Computed values

PBEsol on HSE06 geometries run on monoclinic hafnium dioxide, substitutional Br impurity at the O site (Br_{O}), charge +2, spin 1/2, on the O site with 3 Hf at a mean 2.08 Å, about C1 symmetry, nucleus: O with 3 Hf at 2.04 to 2.15 Å, 2.64 Å from the atom with the most spin (remark: this charge is never the stable one) finished: isotropic ¹⁷O hyperfine coupling a = -5.75 MHz, axial ¹⁷O hyperfine coupling b (A∥ = a + 2b) = -7.31 MHz, quadrupole coupling eQVzz/h of ¹⁷O = -0.73 MHz, net spin on the atom (in its Voronoi cell) = 0.046 electrons
r2SCAN on HSE06 geometries run on α-Al2O3 (R-3c), Cl on O's site next to La on Al's site, charge 0, spin 1/2, about C1 symmetry, nucleus: O with 4 Al at 1.86 to 2.09 Å and 1 La at 2.81 Å, 2.81 Å from the atom with the most spin (remark: this charge is never the stable one; in a test radical the isotropic part was over 25% off the all-electron value) finished: isotropic ¹⁷O hyperfine coupling a = -63.0 MHz, axial ¹⁷O hyperfine coupling b (A∥ = a + 2b) = -3.19 MHz
HSE06 run on rutile (titania), substitutional Ni impurity at the Ti site (Ni_{Ti}), charge +2, spin 1, about Cs symmetry, nucleus: O with 1 Ni at 1.86 Å and 2 Ti at 2.20 to 2.22 Å, with the most spin, mean of 2 alike (remark: a lower, rearranged state exists; the ground state is unsure) finished: isotropic ¹⁷O hyperfine coupling a = -27.9 MHz, axial ¹⁷O hyperfine coupling b (A∥ = a + 2b) = -65.6 MHz, quadrupole coupling eQVzz/h of ¹⁷O = -12.2 MHz, field-gradient asymmetry η = 0.76, net spin on the atom (in its Voronoi cell) = 0.910 electrons, net s spin on the atom (in its PAW sphere) = 0.013 electrons
DD-PBE0 on HSE06 geometries run on hexagonal boron nitride, substitutional O impurity at the N site neighboring a substitutional O impurity at the N site (O_{N}–O_{N}), at the measured lattice, charge -1, spin 1/2, about C1 symmetry, nucleus: O with 2 B at 1.40 to 1.41 Å, part of the defect, 1.41 Å from the atom with the most spin finished: isotropic ¹⁷O hyperfine coupling a = -13.0 MHz, axial ¹⁷O hyperfine coupling b (A∥ = a + 2b) = -14.6 MHz, quadrupole coupling eQVzz/h of ¹⁷O = 6.34 MHz, net spin on the atom (in its Voronoi cell) = 0.077 electrons
DD-PBE0 on HSE06 geometries run on rocksalt magnesia, substitutional N impurity at the O site neighboring a Mg monovacancy (N_{O}–V_{Mg}), charge +1, spin 1, about Cs symmetry, nucleus: O with 6 Mg at 2.07 to 2.15 Å, 3.95 Å from the atom with the most spin, mean of 2 alike finished: isotropic ¹⁷O hyperfine coupling a = -0.56 MHz, axial ¹⁷O hyperfine coupling b (A∥ = a + 2b) = -0.38 MHz, quadrupole coupling eQVzz/h of ¹⁷O = 0.54 MHz, net spin on the atom (in its Voronoi cell) = 0.003 electrons
DD-PBE0 on HSE06 geometries run on monoclinic zirconium oxide, substitutional Ga impurity at the Zr site neighboring a substitutional Nb impurity at the Zr site (Ga_{Zr}–Nb_{Zr}), charge +1, spin 1/2, about C1 symmetry, nucleus: O with 3 Zr at 2.04 to 2.18 Å, 2.94 Å from the atom with the most spin (remark: a lower, rearranged state exists) finished: isotropic ¹⁷O hyperfine coupling a = -3.52 MHz, axial ¹⁷O hyperfine coupling b (A∥ = a + 2b) = -4.52 MHz, quadrupole coupling eQVzz/h of ¹⁷O = -0.95 MHz, net spin on the atom (in its Voronoi cell) = 0.025 electrons
PBEsol on HSE06 geometries run on wurtzite zinc(II) oxide (P63mc, hexagonal), substitutional Os impurity at the Zn site (Os_{Zn}), charge +3, spin 1/2, about Cs symmetry, nucleus: O with 1 Os at 1.85 Å and 3 Zn at 2.12 to 2.19 Å, 1.85 Å from the atom with the most spin, mean of 2 alike finished: isotropic ¹⁷O hyperfine coupling a = -1.29 MHz, axial ¹⁷O hyperfine coupling b (A∥ = a + 2b) = -5.88 MHz, quadrupole coupling eQVzz/h of ¹⁷O = 5.63 MHz, net spin on the atom (in its Voronoi cell) = 0.031 electrons
PBEsol on HSE06 geometries run on cubic yttrium(III) oxide (Ia-3, cubic), O self-interstitial neighboring an O self-interstitial (O_{i}–O_{i}), charge -1, spin 1/2, about C1 symmetry, nucleus: O with 4 Y at 2.22 to 2.29 Å, 2.78 Å from the atom with the most spin (remark: this charge is never the stable one) finished: isotropic ¹⁷O hyperfine coupling a = -3.80 MHz, axial ¹⁷O hyperfine coupling b (A∥ = a + 2b) = -6.91 MHz, quadrupole coupling eQVzz/h of ¹⁷O = -0.77 MHz, net spin on the atom (in its Voronoi cell) = 0.044 electrons